DFT results

- Co2PtAl3 [P4/mmm, No. 123]: MACE-MPA-0 (machine-learned potential) (remark: doubtful: it relaxed to a cell whose proportions differ from the given one's by over 8%) Voigt–Reuss–Hill shear modulus 71.16 GPa, Young's modulus E in the Hill approximation 190.2 GPa, C11 261.1 GPa, C12 147.4 GPa, C13 175.4 GPa, C33 225.9 GPa
- PtSeSO8 [Cm, No. 8], (010) biaxial strain, ε = -1.6%: r2SCAN+D3(BJ) cell volume per atom 13.5 A^3/atom
- trigonal BaSi2 [P-3m1, No. 164], uniaxial [11-20] strain of -2.4%: LDA density of states N(E) averaged over approximately EF ± 0.2 eV 0.343 states/eV per atom, average band velocity magnitude at EF 6.052 10⁵ m/s, E(ε) − E(0) 3.999 meV atom⁻¹, uniaxial stress σ (positive in tension) -2.382 GPa
- Ca3Zn5S7Se [P3m1]: r2SCAN cell volume per atom 23.8 A^3/atom
- ordered Ba0.5Ca0.5PdO3 [Amm2, No. 38]: SevenNet-l3i5+D3(BJ) (machine-learned potential) B0 126 GPa
- FrBaF3 [R3c, No. 161]: PBEsol formation energy -3.32 eV/atom
- AgPbTeF [P4/nmm]: PBEsol conduction-band effective mass 0.26 m_0
- Li2InGaSe4 [I-4]: PET-OMat-S+D3(BJ) (machine-learned potential) cell volume per atom 24.2 A^3/atom